Simulation summary

Compound	Space group	System	Method	Calculated band gap [eV]
BeHg2Te3	Cmc21	-	HSE06	1.19
Ni₃AuSn₂ intermetallic	P6/mmm, #191	-	PBEsol	0.00
Sr₃CaBr₈ (strontium calcium bromide)	I4/mmm, #139	[001] axis strained uniaxially by +1.5%	HSE06	5.12
BeZnSe₂ (beryllium zinc selenide)	Pmc2₁, #26	-	HSE06	3.44